DFT results

1. KBa₄P₃O in I4/mcm: DFT (PBE) bulk modulus 30 GPa
2. AlB₃N₂P₂ in P3m1: rev-vdW-DF2 volume 13.8 Å³ per atom